Simulation summary

Within DFT-PBEsol, boron replacing arsenic (BAs) in zinc-blende GaAs [F-43m, No. 216] (charge -2) is found to have a separation between the boron atom and each of its 4 nearest gallium atoms of 2.09 angstrom and a B–Ga bond-stretching stiffness for each of the 4 Ga atoms closest to B of 7.6 eV/Å².

an additional ruthenium atom in the amorphous Cu₅₀Ta₅₀ matrix (relaxed from the largest voids, mean over sites) was studied in PBEsol on r²SCAN geometries (remark: not checked against measurements; a learned potential made the glass), where its incorporation energy with respect to bulk Ru equals 0.22 eV.